Computed values

Zr3Al4C6 (R-3m)
functional: r²SCAN
formation energy from the elements: -0.58 eV per atom

wurtz-stannite Cu2FeSiS4
functional: r²SCAN
total magnetic moment per atom: 0.00 μ_B/atom